DFT results

We ran DFT-r2SCAN on MnNi4Cu3 in P2/c and found that its plasma frequency is 5.08 eV, its rms Fermi velocity is 3.81 ×10⁵ m/s, its resistivity times mean free path is 10.3 ×10⁻¹⁶ Ω m², its lowest plasma frequency is 5.01 eV, its highest plasma frequency is 5.16 eV and its resistivity times mean free path along best axis is 9.53 ×10⁻¹⁶ Ω m².
When Y2FeZnC in P4/mmm is calculated with DFT-r2SCAN, the reflectance (450 nm) is 53 %, the reflectance (550 nm) is 52 %, the reflectance (633 nm) is 47 % and the reflectance (650 nm) is 45 %.
When FeVMoO7 in P-1 is calculated with r2SCAN+U, the electrons per atom (filled shells, Fe 3d) is 5.5, the band centre from the valence band top (filled shells, Fe 3d) is -5.53 eV, the electrons per atom (filled shells, V 3d) is 2.9, the band centre from the valence band top (filled shells, V 3d) is -3.12 eV, the electrons per atom (filled shells, Mo 4d) is 3.4 and the band centre from the valence band top (filled shells, Mo 4d) is -3.74 eV.
We ran DFT-r2SCAN on Ca2PdZn4Si3 in P-4m2 and found that its resistivity times mean free path along worst axis is 39.9 ×10⁻¹⁶ Ω m².
We ran DFT-r2SCAN on Ti6CN2 in P42/mnm and found that its mean Bader charge (Ti) is 1.09 e, its mean Bader charge (C) is -2.42 e and its mean Bader charge (N) is -2.05 e.
When Pd4Cu4Ag in P-1 is calculated with DFT-r2SCAN, the states at the Fermi level is 0.31 per eV per atom.
We ran DFT-HSE06 on K4HI2Cl in P2/m and found that its calculated least direct gap is 4.90 eV, its calculated band gap with spin-orbit coupling is 4.81 eV and its calculated least direct gap with spin-orbit coupling is 4.90 eV.
We ran r2SCAN+rVV10 on the 121Sb Mössbauer effect in Mg3BiSb in P21/m and found that its isomer shift against InSb (Sb) is 1.47 mm/s, its quadrupole coupling (Sb) is -1.78 mm/s, its field gradient Vzz (Sb) is 4.06 ×10²¹ V/m² and its field gradient's asymmetry (Sb) is 0.76.
When C8H18O4S4 in C2/c is calculated with DFT-HSE06, the calculated least direct gap is 5.24 eV and the calculated band gap with spin-orbit coupling is 5.21 eV.
When Mn3Cr2V(PO4)6 in P1 is calculated with r2SCAN+U, the net moment is 0.11 μB/atom.
We ran r2SCAN+rVV10 on CsK2LaCl6 in R3 and found that its volume is 36.2 Å³/atom.
When C3H6ClN3O4 in Cmc21 is calculated with r2SCAN+rVV10 shifted to the HSE06 gap, the refractive index at long wavelengths is 1.70, the electronic permittivity is 2.89, the refractive index at 589 nm is 1.73, the birefringence at long wavelengths is 0.071, the birefringence at 589 nm is 0.076 and the Abbe number is 33.